Cu3O2F2(010) [#14], 12.0 Å thick film by r2SCAN+D3(BJ)-ATM (remark: doubtful: it includes the strain energy of another functional's geometry) -> surface formation energy 0.92 J m-2